When the F-H pair (F(i)–H(i)) in monoclinic O2Zr (global-minimum configuration found for each charge state) is calculated with DFT (r2SCAN) (remark: the supercell may bias an open shell's anisotropy; not checked against measurements), the lowest principal value of the elastic dipole (positive if it expands the crystal) (charge +1, Fermi level at the valence band top) is -2.1 eV, the middle principal value of the elastic dipole (positive if it expands the crystal) (charge +1, Fermi level at the valence band top) is 2.7 eV and the highest principal value of the elastic dipole (positive if it expands the crystal) (charge +1, Fermi level at the valence band top) is 8.3 eV. We ran DD-r2SCAN on the Zn-H pair (Zn(Al)–H(i)) in wurtzite AlN (space group No. 186) (global-minimum configuration found for each charge state) (remark: the pair may not be bound; not checked against measurements) and found that its lowest principal value of the elastic dipole (positive if it expands the crystal) (charge -2, Fermi level at the valence band top) is 2.4 eV, its middle principal value of the elastic dipole (positive if it expands the crystal) (charge -2, Fermi level at the valence band top) is 17.1 eV and its highest principal value of the elastic dipole (positive if it expands the crystal) (charge -2, Fermi level at the valence band top) is 17.5 eV. When Se incorporated on the N sublattice in wurtzite GaN (space group No. 186) (global-minimum configuration found for each charge state) is calculated with DD-r2SCAN (remark: not checked against measurements), the lowest principal value of the elastic dipole (positive if it expands the crystal) (charge +1, Fermi level at the valence band top) is 19.6 eV, the middle principal value of the elastic dipole (positive if it expands the crystal) (charge +1, Fermi level at the valence band top) is 21.8 eV and the highest principal value of the elastic dipole (positive if it expands the crystal) (charge +1, Fermi level at the valence band top) is 21.8 eV. When a Co substitutional in diamond cubic Si (space group No. 227) (global-minimum configuration found for each charge state) is calculated with DFT (r2SCAN), the lowest principal value of the elastic dipole (positive if it expands the crystal) (charge -1, Fermi level at the valence band top) is -8.2 eV, the middle principal value of the elastic dipole (positive if it expands the crystal) (charge -1, Fermi level at the valence band top) is -1.2 eV and the highest principal value of the elastic dipole (positive if it expands the crystal) (charge -1, Fermi level at the valence band top) is -1.2 eV. When O incorporated on the C sublattice in 4H-CSi (space group No. 186) (global-minimum configuration found for each charge state) is calculated with hybrid DFT (HSE06) (remark: not checked against measurements), the lowest principal value of the elastic dipole (positive if it expands the crystal) (charge +2, Fermi level at the valence band top) is -8.3 eV, the middle principal value of the elastic dipole (positive if it expands the crystal) (charge +2, Fermi level at the valence band top) is 1.0 eV and the highest principal value of the elastic dipole (positive if it expands the crystal) (charge +2, Fermi level at the valence band top) is 1.0 eV. When interstitial O next to interstitial O in InGaZnO4 (space group P2/m) (with its cations ordered, in its lowest form at each charge) is calculated with DFT (r2SCAN) (remark: the pair may not be bound; not checked against measurements), the lowest principal value of the elastic dipole (positive if it expands the crystal) (charge 0) is 16.0 eV, the middle principal value of the elastic dipole (positive if it expands the crystal) (charge 0) is 20.2 eV and the highest principal value of the elastic dipole (positive if it expands the crystal) (charge 0) is 28.5 eV. When F on O's site in monoclinic HfO2 (space group P21/c) (in its lowest form at each charge) is calculated with HSEsol (remark: not checked against measurements), the lowest principal value of the elastic dipole (positive if it expands the crystal) (charge -1, Fermi level at the valence band top) is 0.5 eV, the middle principal value of the elastic dipole (positive if it expands the crystal) (charge -1, Fermi level at the valence band top) is 3.2 eV and the highest principal value of the elastic dipole (positive if it expands the crystal) (charge -1, Fermi level at the valence band top) is 12.3 eV. We ran DFT (r2SCAN) on F on O's site next to a vacancy of Hf in HfSiO4 (space group I41/amd) (in its lowest form at each charge) (remark: not checked against measurements) and found that its lowest principal value of the elastic dipole (positive if it expands the crystal) (charge -3, Fermi level at the valence band top) is 10.2 eV, its middle principal value of the elastic dipole (positive if it expands the crystal) (charge -3, Fermi level at the valence band top) is 12.4 eV and its highest principal value of the elastic dipole (positive if it expands the crystal) (charge -3, Fermi level at the valence band top) is 21.5 eV. We ran DD-r2SCAN on Co on Al's site in alpha-Al2O3 (space group R-3c) (in its lowest form at each charge) (remark: not checked against measurements) and found that its lowest principal value of the elastic dipole (positive if it expands the crystal) (charge 0) is 0.9 eV, its middle principal value of the elastic dipole (positive if it expands the crystal) (charge 0) is 1.0 eV and its highest principal value of the elastic dipole (positive if it expands the crystal) (charge 0) is 1.0 eV. We ran DFT (r2SCAN) on the Si-O pair (Si(In)–O(i)) in bixbyite In2O3 (space group No. 206) (global-minimum configuration found for each charge state) (remark: not checked against measurements) and found that its lowest principal value of the elastic dipole (positive if it expands the crystal) (charge -1, Fermi level at the valence band top) is -2.4 eV, its middle principal value of the elastic dipole (positive if it expands the crystal) (charge -1, Fermi level at the valence band top) is 1.9 eV and its highest principal value of the elastic dipole (positive if it expands the crystal) (charge -1, Fermi level at the valence band top) is 17.6 eV. We ran hybrid DFT (HSE06) on the Al-F pair (Al(Hf)–F(O)) in monoclinic HfO4Zr (space group No. 7) (atomically ordered alloy, global-minimum geometry for each charge state q) (remark: the supercell may bias an open shell's anisotropy; not checked against measurements) and found that its lowest principal value of the elastic dipole (positive if it expands the crystal) (charge -1, Fermi level at the valence band top) is -1.9 eV, its middle principal value of the elastic dipole (positive if it expands the crystal) (charge -1, Fermi level at the valence band top) is 1.3 eV and its highest principal value of the elastic dipole (positive if it expands the crystal) (charge -1, Fermi level at the valence band top) is 5.0 eV. We ran hybrid DFT (HSE06) on the B-H pair (B(Si)–H(i)) in β-N4Si3 (space group No. 176) (global-minimum configuration found for each charge state) (remark: not checked against measurements) and found that its lowest principal value of the elastic dipole (positive if it expands the crystal) (charge 0) is -10.6 eV, its middle principal value of the elastic dipole (positive if it expands the crystal) (charge 0) is -3.4 eV and its highest principal value of the elastic dipole (positive if it expands the crystal) (charge 0) is 5.9 eV.